According to PET-OMat-S (machine-learned potential), PbBa2Te3 (space group P-3m1) has a B0 of 31 GPa.